Simulation summary

We ran DFT (r2SCAN) on Li9Y (P4/nmm) and found that its formation energy from the elements is 0.02 eV/atom.

When Li2BaGeS4 (I-42m, tetragonal) is calculated with r2SCAN+rVV10, the formation energy from the elements is -1.47 eV/atom.

When In(TeO3)F (P21/c, monoclinic) is calculated with r2SCAN+rVV10, the formation energy from the elements is -1.77 eV/atom.

We ran r2SCAN+rVV10 on Ba3N2 (R-3c, rhombohedral) and found that its formation energy from the elements is -0.57 eV/atom. In the lab, Ba3N2 (phase not stated) shows a formation enthalpy of -86.9 kcal/mol (298 K).

We ran r2SCAN+rVV10 on Mn4Se3S (Pm-3m) and found that its formation energy from the elements is -0.93 eV/atom.

We ran DFT-PBEsol on ordered Ba0.5Sr0.5Sn0.75Si0.25 (Imm2, orthorhombic) and found that its formation energy from the elements is -0.65 eV/atom.

When KTiSbO5 (Cc, monoclinic) is calculated with DFT (r2SCAN), the formation energy from the elements is -2.21 eV/atom.

We ran DFT (r2SCAN) on Nd3Cu4Sn4 (Immm, orthorhombic) and found that its formation energy from the elements is -0.58 eV/atom.

We ran r2SCAN+rVV10 on Cs3MgH5 (I4/mcm) and found that its formation energy from the elements is -0.35 eV/atom.

We ran r2SCAN+D4 on Hg3Ta2Se4 (R-3m, rhombohedral) and found that its formation energy from the elements is -0.62 eV/atom.

We ran hybrid DFT (HSE06) on wurtzite AlSb (P63mc) and found that its formation energy from the elements is -0.28 eV/atom. When AlSb (zincblende, F-43m) is measured, the formation enthalpy is -50.2 kJ/mol (300 K).

When RaZn2P2 (P-3m1, trigonal) is calculated with DFT (r2SCAN), the formation energy from the elements is -0.71 eV/atom.